Calculated properties

CrMn₂C(110) (space group Cmcm), 12.6 Å film; r2SCAN (remark: doubtful); surface energy: 2.03 J/m²